First-principles data

Within DFT-LDA, CdIr2Ge2 in I4/mmm is found to have a formation energy of -0.04 eV/atom.
Rb4I3BrF4 in No. 38 (ε_[001] = +1.5%, uniaxial) was studied in r²SCAN, where its lattice constant a equals 5.825 Å, its lattice constant b equals 5.822 Å, its lattice constant c equals 21.09 Å, its density equals 4.080 g/cm³, its mean distance to the nearest neighbour equals 2.657 Å and its shortest distance from F to its first shell of neighbours equals 2.471 Å.
Within DFT-LDA, TaNb3Ni2 in Amm2 is found to have a calculated band gap of 0.00 eV.
Within GGA-PBEsol, V3PtN in No. 221 is found to have a formation energy of -0.90 eV/atom.
Cd4Zn2SeS3Te2 in No. 5 (ε_biax = -3% in the (001) plane) was studied in MACE-MPA-0 (machine-learned potential), where its energy relative to the unstrained cell equals 7.735 meV/atom and its mean in-plane stress, positive in tension equals -1.484 GPa.
beta-gallium nitride (-2.4% biaxial strain parallel to (001), zero out-of-plane strain) was studied in rMS-RPBEl, where its energy relative to the unstrained cell equals 19.84 meV/atom and its mean in-plane stress, positive in tension equals -11.73 GPa.
Within HSE, Sr2SnO4 (strontium orthostannate) in No. 64 (ε_biax = -2% in the (100) plane) is found to have a volume of 14.5 Å³/atom.
In3AlP3As in No. 38 (ε_biax = -2.4% in the (010) plane) was studied in r2SCAN+D3(BJ)-ATM, where its lowest optical phonon at the zone centre (negative if imaginary) equals 49.71 cm⁻¹, its mean electronic relative permittivity equals 9.113 and its long-wavelength refractive index (mean over directions) equals 3.019.
Within r²SCAN, BaSrPb2Sb2O in No. 44 is found to have a formation energy of -1.13 eV/atom.
Cs3Au2Br in No. 71 (at p = 2 GPa) was studied in HSE, where its lowest optical phonon at the zone centre (negative if imaginary) equals 19.73 cm⁻¹.
Within r2SCAN+D3(BJ)-ATM, ScGaN2 in P2/m is found to have a calculated smallest direct gap of 1.681 eV.
Within PET-OMAD-S (machine-learned potential), Mg2Pd3Sn in No. 164 (remark: without LO-TO splitting) is found to have a highest zone-center phonon of 269 cm-1.
V2MoTe6 in C2/m was studied in vdW-DF-C09, where its density of states within about 0.4 eV of the Fermi level equals 0.522 states/eV per atom.
Within r²SCAN, Al6P2As3Sb in No. 25 is found to have a calculated band gap of 0.97 eV.
Within optB88-vdW, TiNbPd4 in No. 47 is found to have a density of states within about 0.2 eV of the Fermi level of 0.714 states/eV per atom.
Within GGA-PBEsol, Cs2BiOF5 in No. 107 is found to have a lowest optical phonon at the zone centre (negative if imaginary) of 20.13 cm⁻¹, a mean electronic relative permittivity of 2.330, a long-wavelength refractive index (mean over directions) of 1.526 and a birefringence (extraordinary less ordinary index) of 0.031.